Relaxed structures from a DFT study of Cu on Al's site at the As core of the 90° Shockley partial in AlAs (F-43m)

They can include metastable forms and reference structures, such as a clean host or a free molecule. Learned potentials proposed many of the starting structures, and made any amorphous part.

The defect in the dipole's cell (Al287As288Cu, net moment 2 μB), relaxed in r2SCAN:
576
Lattice="19.6482 -19.728 0.0167 22.0094 19.728 -0.0284 0 0 16.0645" pbc="T T T"
As 20.437 -16.856 0.012
Al 22.729 -16.021 0.018
As 15.682 -13.564 0.011
As 22.633 -13.561 0.01
Al 18.002 -12.742 0.01
As 10.989 -10.271 0.02
As 17.978 -10.274 0.005
Al 20.299 -9.454 0.004
As 27.233 -6.993 0.001
Al 22.66 -6.159 -0.001
Al 29.544 -6.187 0.022
Al 8.617 -6.132 0.016
As 36.273 -3.792 -0.004
As 8.533 -3.663 0.018
As 29.619 -3.739 0.025
Al 3.816 -2.867 0.014
Al 1.108 0.416 0.018
As 35.474 2.832 0.02
As 21.196 2.873 -0.009
Al 23.539 3.707 -0.006
Al 37.787 3.695 -0.014
Al 16.682 3.755 -0.006
As 30.653 6.113 0.03
As 16.743 6.193 0.003
As 23.641 6.169 -0.003
Al 19.051 7.001 -0.002
Al 25.98 6.979 0.007
Al 32.986 6.959 0.008
As 12.156 9.439 -0.009
As 26.005 9.449 -0.001
As 19.066 9.45 0.005
Al 14.458 10.241 0.029
Al 21.37 10.281 -0.004
Al 28.334 10.272 0.012
As 21.326 12.74 -0.008
As 28.306 12.746 -0.006
Al 16.717 13.496 -0.003
Al 23.633 13.564 -0.011
As 23.518 16.024 -0.022
Al 18.877 16.834 -0.022
As 3.455 -0.418 0.081
Al 7.986 0.433 0.064
Al 30.687 3.614 0.149
As 14.426 12.679 0.078
Al 31.928 -2.914 0.234
Al 14.072 0.638 0.161
As 32.386 -0.528 0.846
Al 11.525 0.649 1.526
As 34.767 -0.612 1.737
As 12.252 -3.603 1.868
As 28.922 -0.494 1.944
Al 24.385 0.417 1.936
As 10.962 2.984 1.936
As 16.979 -16.849 2.014
Al 19.285 -16.021 2.021
As 19.174 -13.562 2.017
As 26.065 -13.518 1.995
Al 14.475 -12.766 2.019
Al 21.48 -12.739 2.017
As 14.481 -10.28 2.013
As 21.45 -10.28 2.01
As 28.338 -10.262 1.997
Al 16.813 -9.456 2.015
Al 30.651 -9.497 2.009
Al 9.826 -9.419 2.034
Al 23.754 -9.446 2.011
As 30.643 -7.073 2.016
As 16.859 -6.983 2.015
As 23.785 -6.994 2.006
As 9.838 -6.918 2.022
Al 19.197 -6.168 2.01
Al 26.095 -6.178 2.004
Al 12.187 -6.097 1.956
As 5.04 -3.671 2.028
As 19.33 -3.703 2.011
As 26.188 -3.73 1.995
Al 35.13 -3.023 2.016
Al 14.679 -2.856 1.975
Al 21.676 -2.863 2
Al 28.486 -2.884 2.004
As 15.191 -0.427 2.042
As 22.016 -0.414 1.98
Al 17.511 0.423 2
Al 39.32 0.425 1.976
As 4.232 2.87 2.004
As 17.756 2.873 2.001
As 24.701 2.87 1.989
Al 34.132 3.584 2.02
Al 20.076 3.707 2
Al 27.089 3.659 2.003
Al 6.483 3.768 1.974
Al 13.237 3.828 1.998
As 27.149 6.139 2.007
As 34.162 6.092 2
As 13.295 6.25 2.005
As 20.178 6.164 2.005
Al 8.705 7.034 1.959
Al 15.609 7.004 2.013
Al 22.496 6.997 2.005
As 15.614 9.44 2.029
As 29.515 9.439 2.02
As 22.525 9.46 2.005
Al 17.912 10.263 2.013
Al 24.846 10.284 2.006
As 17.868 12.711 2.014
As 24.815 12.752 2
Al 20.157 13.553 2.001
Al 27.135 13.588 2.004
As 20.04 16.009 1.987
Al 22.325 16.849 1.985
As 22.005 19.304 1.992
Al 32.926 -6.258 2.124
Al 7.361 -2.799 2.058
Al 4.659 0.427 2.059
As 31.808 2.715 2.126
Al 29.502 6.943 2.051
As 7.058 -0.343 2.183
As 32.868 -3.835 2.272
Cu 31.054 0.427 2.555
As 11.819 -0.42 3.733
Al 11.178 -2.809 3.932
As 38.114 -0.421 3.927
Al 27.755 0.382 3.857
Al 35.709 0.402 3.851
As 20.449 -16.855 4.027
Al 22.743 -16.024 4.033
As 15.678 -13.574 4.021
As 22.631 -13.569 4.025
Al 17.999 -12.749 4.023
Al 24.923 -12.733 4.019
As 10.99 -10.285 4.034
As 17.98 -10.283 4.019
As 24.885 -10.286 4.016
Al 20.3 -9.46 4.018
Al 27.186 -9.478 4.008
Al 13.313 -9.423 4.013
As 20.343 -6.998 4.014
As 27.186 -7.046 4.013
As 13.339 -6.926 3.994
Al 29.5 -6.305 4.021
Al 22.661 -6.162 4.011
Al 15.696 -6.14 4.019
Al 8.681 -6.032 4.034
As 29.48 -3.899 3.996
As 36.28 -3.768 4.042
As 15.798 -3.662 4.023
As 22.786 -3.705 4.006
As 8.708 -3.506 4.04
Al 3.799 -2.874 4.027
Al 18.187 -2.867 4.014
Al 25.111 -2.871 3.998
As 3.48 -0.418 4.033
As 18.542 -0.417 4.045
As 25.414 -0.424 3.975
Al 1.141 0.42 4.006
Al 14.089 0.43 4.04
Al 20.907 0.42 4.007
As 28.234 2.821 4.024
As 14.331 2.884 3.973
As 21.202 2.872 4.006
As 35.446 2.854 3.992
As 7.559 3.014 4.008
Al 16.636 3.707 4.005
Al 23.548 3.702 3.997
Al 37.777 3.685 3.985
Al 9.838 3.824 3.976
As 16.726 6.158 4.017
As 23.651 6.169 4.007
As 9.854 6.255 3.962
Al 32.982 6.942 4.009
Al 12.152 7.043 4.008
Al 19.035 6.981 4.012
Al 25.99 6.988 4.009
As 19.058 9.434 4.016
As 12.15 9.469 4.015
As 26.025 9.466 4.01
Al 14.466 10.229 4.043
Al 21.362 10.272 4.012
Al 28.357 10.307 4.019
As 21.32 12.731 4.007
As 28.36 12.8 4.008
Al 16.719 13.512 4.03
Al 23.626 13.558 4.005
As 23.506 16.017 3.994
Al 18.873 16.858 3.985
Al 30.673 3.562 4.08
As 30.65 6.081 4.078
As 14.445 12.656 4.083
Al 31.673 -2.957 4.277
Al 8.043 0.619 4.283
As 31.153 -0.564 4.756
Al 10.367 0.644 5.379
As 28.871 -0.615 5.797
As 34.797 -0.478 5.919
Al 39.301 0.416 5.934
As 10.976 2.962 5.94
As 16.96 -16.856 6.023
Al 19.275 -16.031 6.032
As 19.166 -13.569 6.033
As 26.064 -13.517 6.042
Al 14.505 -12.741 6.027
Al 21.475 -12.746 6.033
As 14.491 -10.264 6.018
As 21.444 -10.287 6.028
As 28.338 -10.263 6.019
Al 16.822 -9.452 6.024
Al 23.748 -9.455 6.022
Al 30.647 -9.481 6.042
Al 9.827 -9.423 6.04
As 30.641 -7.053 6.048
As 16.866 -6.983 6.016
As 23.774 -7.004 6.023
As 9.839 -6.922 6.038
Al 19.203 -6.168 6.02
Al 26.085 -6.203 6.021
Al 12.186 -6.093 6.02
As 26.155 -3.76 6.02
As 5.014 -3.703 6.027
As 19.335 -3.707 6.013
As 12.247 -3.594 6.021
Al 28.467 -3.018 5.999
Al 21.679 -2.867 6.014
Al 35.113 -2.936 6.029
Al 7.324 -2.823 6.034
As 22.015 -0.418 6.014
Al 24.355 0.431 5.99
As 4.223 2.875 6.034
As 17.74 2.867 6.016
As 24.682 2.881 6.013
Al 20.069 3.699 6.012
Al 27.055 3.685 5.995
Al 34.267 3.67 6.038
Al 6.483 3.767 6.039
Al 13.25 3.769 5.965
As 34.194 6.146 6.018
As 13.292 6.205 6
As 20.174 6.157 6.019
As 27.136 6.157 6.025
Al 8.709 7.029 5.984
Al 15.599 6.992 6.024
Al 22.494 6.987 6.014
Al 29.485 6.966 6.049
As 15.611 9.431 6.048
As 22.521 9.45 6.018
As 29.509 9.454 6.034
Al 17.913 10.248 6.025
Al 24.842 10.272 6.017
As 17.878 12.693 6.025
As 24.805 12.737 6.011
Al 20.16 13.557 6.013
Al 27.124 13.565 6.01
As 20.041 16.017 5.995
Al 22.328 16.856 6
As 22.018 19.315 5.979
Al 32.944 -6.279 6.105
Al 14.657 -2.837 6.054
As 6.801 -0.412 6.14
As 15.005 -0.378 6.146
Al 4.507 0.418 6.085
Al 17.402 0.423 6.056
As 32.898 -3.852 6.179
As 31.945 2.816 6.161
Al 32.545 0.41 6.468
As 10.351 -0.391 7.7
Al 10.859 -2.818 7.947
Al 27.94 0.403 7.895
Al 35.951 0.387 7.879
Al 9.871 3.8 7.946
As 20.438 -16.856 8.043
Al 22.73 -16.021 8.05
As 15.679 -13.567 8.041
As 22.633 -13.561 8.042
Al 18.002 -12.743 8.042
Al 24.917 -12.692 8.035
As 17.977 -10.275 8.037
As 24.898 -10.247 8.032
Al 13.321 -9.45 8.03
Al 20.299 -9.455 8.036
Al 27.206 -9.44 8.025
As 13.365 -6.969 8.008
As 20.34 -6.991 8.033
As 27.231 -6.992 8.032
Al 15.714 -6.168 8.028
Al 22.661 -6.159 8.031
Al 8.617 -6.134 8.048
As 36.274 -3.792 8.02
As 15.847 -3.702 8.023
As 22.789 -3.697 8.027
As 29.606 -3.742 8.046
Al 3.816 -2.867 8.045
Al 18.212 -2.882 8.026
Al 25.117 -2.86 8.018
As 18.567 -0.434 8.018
As 25.539 -0.415 7.956
As 38.269 -0.435 7.976
Al 1.109 0.416 8.048
Al 20.899 0.423 8.009
As 28.242 2.85 8
As 35.476 2.825 8.038
As 7.634 2.891 8.022
As 21.196 2.873 8.022
As 14.356 3.033 8.015
Al 23.538 3.709 8.018
Al 37.795 3.695 8.018
Al 16.683 3.755 8.025
As 9.855 6.231 7.986
As 16.743 6.193 8.033
As 23.639 6.169 8.028
Al 32.987 6.949 8.029
Al 12.159 7.009 8.01
Al 19.051 7 8.028
Al 25.977 6.979 8.032
As 12.157 9.438 8.02
As 26.004 9.448 8.031
As 19.065 9.45 8.035
Al 21.37 10.281 8.026
Al 28.333 10.271 8.041
As 21.325 12.74 8.023
As 28.306 12.745 8.027
Al 16.72 13.493 8.027
Al 23.633 13.564 8.02
As 23.518 16.024 8.009
Al 18.881 16.83 8.008
As 10.987 -10.281 8.053
Al 29.543 -6.199 8.051
As 8.533 -3.664 8.05
As 3.456 -0.418 8.113
Al 7.987 0.433 8.096
Al 30.645 3.615 8.111
As 30.649 6.105 8.066
Al 14.461 10.234 8.058
As 14.43 12.671 8.103
Al 31.928 -3.007 8.25
Al 14.071 0.638 8.192
As 32.488 -0.608 8.78
Al 11.525 0.648 9.558
As 34.788 -0.617 9.794
As 12.251 -3.605 9.9
As 16.983 -16.848 10.046
As 19.175 -13.561 10.049
As 26.065 -13.518 10.027
Al 21.482 -12.737 10.049
As 14.474 -10.291 10.045
As 21.452 -10.278 10.043
As 28.337 -10.263 10.029
Al 16.809 -9.463 10.047
Al 30.652 -9.505 10.041
Al 23.757 -9.443 10.043
As 30.644 -7.08 10.047
As 16.856 -6.988 10.048
As 23.79 -6.988 10.038
Al 19.195 -6.17 10.042
Al 26.102 -6.175 10.037
Al 12.186 -6.099 9.988
As 19.329 -3.704 10.044
As 26.197 -3.717 10.029
Al 14.678 -2.857 10.007
Al 21.674 -2.864 10.032
Al 28.511 -2.927 10.047
As 28.843 -0.47 9.973
As 22.01 -0.413 10.014
Al 17.509 0.423 10.031
Al 24.371 0.426 9.965
Al 39.325 0.426 10.004
As 4.232 2.87 10.036
As 17.756 2.874 10.033
As 24.694 2.876 10.022
As 10.962 2.984 9.968
Al 20.076 3.708 10.032
Al 27.074 3.669 10.032
Al 6.483 3.767 10.006
Al 13.237 3.828 10.029
As 27.142 6.143 10.04
As 34.147 6.07 10.033
As 13.295 6.249 10.037
As 20.177 6.164 10.037
Al 8.705 7.033 9.991
Al 15.61 7.002 10.045
Al 22.495 6.997 10.036
As 22.524 9.46 10.037
Al 17.913 10.261 10.045
Al 24.845 10.284 10.038
As 17.87 12.71 10.046
As 24.815 12.752 10.032
Al 20.159 13.55 10.033
Al 27.135 13.588 10.035
As 20.042 16.007 10.018
Al 22.327 16.848 10.016
As 22.007 19.304 10.023
Al 19.29 -16.02 10.053
Al 14.473 -12.78 10.051
Al 9.826 -9.423 10.065
As 9.837 -6.922 10.054
As 5.04 -3.671 10.059
Al 35.149 -3.047 10.052
Al 7.361 -2.799 10.09
As 15.19 -0.428 10.074
Al 4.66 0.427 10.091
Al 34.193 3.565 10.051
Al 29.492 6.945 10.079
As 15.615 9.438 10.062
As 29.513 9.438 10.052
Al 32.936 -6.294 10.155
As 7.059 -0.343 10.215
As 31.761 2.776 10.182
As 32.887 -3.865 10.295
Al 31.084 0.397 10.517
As 11.818 -0.421 11.765
Al 27.712 0.406 11.942
Al 35.738 0.406 11.929
As 24.886 -10.285 12.048
Al 27.187 -9.48 12.041
Al 13.314 -9.426 12.047
As 20.344 -6.997 12.046
As 27.187 -7.046 12.046
As 13.338 -6.928 12.025
Al 22.662 -6.161 12.045
As 29.491 -3.911 12.043
As 22.787 -3.703 12.039
Al 18.184 -2.868 12.045
Al 25.113 -2.875 12.038
Al 11.178 -2.809 11.964
As 25.395 -0.42 12.008
As 38.129 -0.425 11.957
Al 1.145 0.421 12.037
Al 20.9 0.423 12.04
As 14.331 2.884 12.006
As 21.201 2.874 12.039
As 35.454 2.852 12.041
As 7.559 3.013 12.04
Al 16.636 3.707 12.037
Al 23.545 3.706 12.035
Al 37.791 3.688 12.02
Al 9.838 3.823 12.008
As 23.648 6.172 12.041
As 9.854 6.254 11.994
Al 12.152 7.04 12.04
Al 19.035 6.981 12.045
Al 25.986 6.989 12.048
As 19.057 9.434 12.048
As 12.151 9.466 12.048
As 26.023 9.466 12.043
Al 21.362 10.271 12.045
As 21.32 12.73 12.04
As 28.359 12.801 12.038
Al 23.626 13.557 12.037
As 23.507 16.017 12.026
Al 18.88 16.85 12.019
As 20.452 -16.854 12.059
Al 22.745 -16.023 12.065
As 15.677 -13.574 12.055
As 22.632 -13.568 12.057
Al 18 -12.749 12.055
Al 24.924 -12.733 12.051
As 10.989 -10.288 12.066
As 17.98 -10.283 12.051
Al 20.301 -9.46 12.05
Al 29.504 -6.324 12.056
Al 15.695 -6.141 12.051
Al 8.681 -6.032 12.065
As 36.285 -3.772 12.083
As 15.796 -3.664 12.054
As 8.708 -3.507 12.071
Al 3.8 -2.874 12.059
As 3.482 -0.418 12.064
As 18.537 -0.417 12.076
Al 14.088 0.43 12.072
As 28.217 2.835 12.067
As 30.647 6.099 12.112
As 16.725 6.158 12.05
Al 32.99 6.94 12.053
Al 14.468 10.222 12.078
Al 28.355 10.309 12.051
As 14.449 12.65 12.123
Al 16.723 13.506 12.064
Al 30.639 3.607 12.197
Al 31.706 -3.034 12.307
Al 8.043 0.618 12.316
As 31.194 -0.618 12.846
Al 10.367 0.643 13.411
As 28.88 -0.613 13.828
As 16.866 -6.983 14.048
As 19.334 -3.707 14.044
Al 21.677 -2.867 14.047
As 34.805 -0.483 13.963
As 22.009 -0.418 14.043
Al 24.345 0.435 14.035
Al 39.312 0.418 13.971
As 17.739 2.867 14.049
As 24.681 2.884 14.049
As 10.976 2.962 13.972
Al 20.069 3.699 14.047
Al 13.25 3.769 13.997
As 13.292 6.205 14.033
Al 8.709 7.029 14.017
As 24.805 12.737 14.044
Al 20.161 13.556 14.047
Al 27.124 13.565 14.043
As 20.043 16.016 14.031
Al 22.33 16.855 14.033
As 22.024 19.315 14.008
As 16.964 -16.855 14.058
Al 19.278 -16.03 14.064
As 19.168 -13.568 14.065
As 26.064 -13.518 14.074
Al 14.506 -12.742 14.066
Al 21.476 -12.745 14.065
As 14.491 -10.264 14.051
As 21.445 -10.285 14.06
As 28.339 -10.263 14.051
Al 16.822 -9.452 14.057
Al 23.75 -9.453 14.055
Al 30.648 -9.484 14.075
Al 9.828 -9.421 14.074
As 30.642 -7.056 14.085
As 23.776 -7.002 14.055
As 9.839 -6.921 14.069
Al 32.943 -6.278 14.143
Al 19.202 -6.168 14.052
Al 26.088 -6.203 14.058
Al 12.186 -6.092 14.052
As 26.161 -3.756 14.054
As 5.014 -3.703 14.059
As 12.246 -3.594 14.052
Al 28.48 -3.032 14.053
Al 35.115 -2.938 14.073
Al 7.324 -2.823 14.066
Al 14.657 -2.836 14.086
Al 4.506 0.418 14.118
Al 17.401 0.424 14.089
As 4.223 2.875 14.066
Al 27.054 3.684 14.07
Al 34.266 3.67 14.091
Al 6.483 3.767 14.071
As 34.194 6.146 14.059
As 20.173 6.158 14.052
As 27.136 6.157 14.06
Al 15.599 6.992 14.058
Al 22.494 6.988 14.051
Al 29.482 6.974 14.1
As 15.61 9.431 14.085
As 22.521 9.45 14.052
As 29.508 9.46 14.064
Al 17.913 10.247 14.058
Al 24.842 10.272 14.052
As 17.879 12.692 14.061
As 32.9 -3.852 14.241
As 6.801 -0.412 14.173
As 15.004 -0.378 14.179
As 31.942 2.81 14.21
Al 32.581 0.41 14.602
As 10.351 -0.39 15.733
Al 35.957 0.391 15.931
As 13.366 -6.964 16.04
Al 10.86 -2.817 15.979
As 25.544 -0.419 15.977
As 38.277 -0.432 16.004
Al 20.9 0.422 16.044
Al 27.96 0.392 16.013
As 28.268 2.845 16.044
As 14.356 3.033 16.048
Al 9.871 3.801 15.978
As 9.855 6.232 16.019
Al 12.159 7.01 16.043
Al 24.916 -12.693 16.067
As 24.898 -10.247 16.065
Al 13.322 -9.445 16.064
Al 27.206 -9.438 16.058
As 20.34 -6.99 16.065
Al 15.716 -6.165 16.061
As 15.847 -3.7 16.055
As 22.787 -3.698 16.056
Al 18.213 -2.881 16.058
Al 25.115 -2.859 16.057
As 18.568 -0.434 16.05
As 7.634 2.891 16.055
